crystal  space group  theory  hole conductivity effective mass at p = 10²¹ cm⁻³ and 600 K [mₑ]  S (p-type, 10²¹ cm⁻³, 600 K, constant τ) [μV K⁻¹]  n-type power factor anisotropy at 600 K (best-axis peak over worst-axis value at the same doping)  ratio of the maximum p-type power factor along the best axis to the worst-axis power factor at the same carrier concentration and 600 K  Nv*K* at 600 K for an electron density of 10²¹ cm⁻³  Nv*K* (p = 10²¹ cm⁻³, T = 600 K)
Ge2Te3  P-31m, no. 162  Boltzmann transport at a constant relaxation time (r2SCAN's bands fitted to HSE06's, with spin-orbit coupling)  0.94  97  1.3  1.7  2.8  2.5
Ca2FePdH6  P-3m1, no. 164  Boltzmann transport at a constant relaxation time (r2SCAN's bands fitted to HSE06's, with spin-orbit coupling)  5.54  208  1.3  1.6  2.6  0.9
K2Sb4S7  C2/c, no. 15  Boltzmann transport at a constant relaxation time (r2SCAN's bands fitted to HSE06's, with spin-orbit coupling)  3.76  129  111.0  3.5  0.5  0.5
Li3Ti3Ta2Co5Ge5  C2  Boltzmann transport at a constant relaxation time (r2SCAN's bands fitted to HSE06's, with spin-orbit coupling)  2.92  209  4.1  2.1  1.0  2.4
Cu2O  Pn-3m  Boltzmann transport at a constant relaxation time (r2SCAN's bands fitted to HSE06's, with spin-orbit coupling)  2.43  178  1.0  1.0  1.2  2.1
CaGeTe2  R-3m, no. 166  Boltzmann transport at a constant relaxation time (r2SCAN's bands fitted to HSE06's, with spin-orbit coupling)  0.96  92  1.4  2.5  7.2  2.2
orthorhombic germanium monosulfide  Pnma, no. 62  Boltzmann transport at a constant relaxation time (r2SCAN's bands fitted to HSE06's, with spin-orbit coupling)  1.07  121  2.5  2.5  6.3  3.1
Li3ScTi4Co2Ni3Ge5  C2, no. 5  Boltzmann transport at a constant relaxation time (r2SCAN's bands fitted to HSE06's, with spin-orbit coupling)  1.91  189  4.3  1.2  1.0  3.5